wurtzite AlN in No. 186, carbon substituting for nitrogen complexed with carbon substituting for nitrogen, lowest-energy configuration for each charge state; DD-r2SCAN (remark: the spin is unsure; not checked against measurements); lowest diagonal component of the elastic dipole tensor in its principal axes, for charge state +2 and a Fermi level at the valence band edge (positive if it swells the crystal): 8.1 eV; intermediate principal value of the elastic dipole tensor (positive = expansive) for charge state +2, Fermi level at the VBM: 13.1 eV; elastic dipole tensor, max. principal value (q = +2, E_F at VBM, > 0 for expansion): 24.7 eV
diamond cubic Si in No. 227, interstitial chromium complexed with substitutional gold, lowest-energy configuration for each charge state; hybrid DFT (HSE06) (remark: the spin is unsure); lowest diagonal component of the elastic dipole tensor in its principal axes, for charge state +1 and a Fermi level at the valence band edge (positive if it swells the crystal): 5.5 eV; intermediate principal value of the elastic dipole tensor (positive = expansive) for charge state +1, Fermi level at the VBM: 5.5 eV; elastic dipole tensor, max. principal value (q = +1, E_F at VBM, > 0 for expansion): 9.1 eV